Simulation summary

ScNbGe2 (Pmn21), +0.75% biaxial strain in the (100) plane
functional: MACE-MPA-0 (machine-learned potential)
E(ε) − E(0): 1.257 meV/atom
mean in-plane stress (negative in compression): 1.495 GPa

K2SrH2I2 (#123), under 4 GPa
functional: r²SCAN+D3(BJ)
V/N: 29.1 Å3/atom

Pt2Se3S, sheet
functional: r²SCAN
EA: 4.41 eV

NbSnS4 (#187)
functional: r²SCAN+D3(BJ)
E_form: -0.75 eV atom⁻¹

MnPtNiIn (F-43m)
functional: revTPSS
density of electronic states g(E) within roughly 0.2 eV on either side of the Fermi level: 0.580 states/eV per atom
average v_F: 5.602 10⁵ m/s
spin polarization near the Fermi level: -30.01 %
maximum site-projected spin moment: 3.710 μB

PbHfO3 (P4mm)
functional: GGA-PBE
remark: doubtful: it includes the strain energy of another functional's geometry
E_form: -2.48 eV atom⁻¹

W3MoO12 (#75)
functional: GGA-PBEsol
unit-cell parameter a: 5.239 Å
c-axis lattice parameter: 7.882 Å
calculated density: 6.443 g cm⁻³
mean nearest-neighbour distance: 1.827 Å
minimum first-shell distance around O: 1.734 Å
longest O–neighbour distance in the first coordination sphere: 1.904 Å

chromium disulfide (#227), ferromagnetic order
functional: GGA-PBEsol
calculated E_g: 0.00 eV